Simulation summary

Calculations on Cd₃SSe₂ in #164 (at 3 GPa) with GGA-PBEsol (remark: doubtful) yield an electronic density of states near the Fermi level (within about 0.2 eV) of 0.155 states/eV per atom.
With r²SCAN, we obtain for Nb₂CAs MAX phase (-1.5% biaxial strain in the (0001) plane) an electronic density of states near the Fermi level (within about 0.2 eV) of 0.358 states/eV per atom, an energy difference ΔE with respect to the unstrained lattice of 7.276 meV per atom and a mean in-plane stress (negative in compression) of -4.986 GPa.
With revTPSS, we obtain for molybdenum mononitride in #194 an electronic density of states near the Fermi level (within about 0.2 eV) of 0.369 states/eV per atom.
Calculations on B19 WIr in Pmma (+3.38% shear strain between [001] and [010]) with GGA-PBEsol yield an electronic density of states near the Fermi level (within about 0.2 eV) of 0.610 states/eV per atom, a mean Fermi velocity ⟨vF⟩ of 5.777 10⁵ m/s, an energy difference ΔE with respect to the unstrained lattice of 8.954 meV per atom and a shearing stress of 5.728 GPa.